| formula | space group | method | shear modulus [GPa] | Young's modulus [GPa] | Poisson ratio | density [g/cm³] | hydrostatic bulk modulus [GPa] | universal anisotropy index |
|---|---|---|---|---|---|---|---|---|
| triclinic RuP<sub>2</sub>O<sub>7</sub> | P-1 | r2SCAN | 41.4 | 104 | 0.25 | 3.63 | 55.5 | 3.4 |
| rhombohedral ZnPt<sub>8</sub>Ba<sub>3</sub> | R3m | r2SCAN | 30.8 | 84.6 | 0.38 | 13.9 | 113 | 1.2 |
| monoclinic Ga<sub>2</sub>Ir<sub>4</sub>La<sub>3</sub> | C2/m | r2SCAN | 27.7 | 76.9 | 0.39 | 11.4 | 113 | 0.46 |
| Co3SnGe2 | P6/mmm | r2SCAN | 99.9 | 250 | 0.25 | 8.53 | 168 | 0.08 |